Na2BaMo2O8 (space group C2/c); HSE06; computed direct band gap 6.10 eV; computed SOC-corrected band gap 6.07 eV